Calculated properties

[transition-state theory on HSE06-D3(BJ)//r2SCAN+rVV10] (101) surface of α-cristobalite SiO2 with 4.9 Q³ silanols per nm², reaction O-AlMe(OiPr)* + NH3 → O-AlMe(NH2)* + iPrOH (co-reactant's ligand exchange; following O-H* + AlMe2(OiPr) → O-AlMe(OiPr)* + CH4; the grafted Al is bonded to one O and one OH of the surface), cell area 1.63 nm² (remark: r2SCAN+rVV10 missed its lab check on barriers): decadic logarithm of the rate of passage over the barrier (s⁻¹ per empty site) starting from gas at 1 Torr and 200 °C = 4.3, decadic logarithm of the rate of passage over the barrier (s⁻¹ per empty site) starting from gas at 1 Torr and 300 °C = 3.9, decadic logarithm of the rate of passage over the barrier (s⁻¹ per empty site) starting from gas at 1 Torr and 400 °C = 3.7, log10(k/s⁻¹) from the adsorbed state at 100 °C = 4.4, log10(k/s⁻¹) from the adsorbed state at 200 °C = 5.9, log10(k/s⁻¹) from the adsorbed state at 300 °C = 6.9